Computed values

Task: estimate the MS-B86bl result for Sn₃GeO₈ [P4̄m2, tetragonal].
Answer: calculated band gap 1.45 eV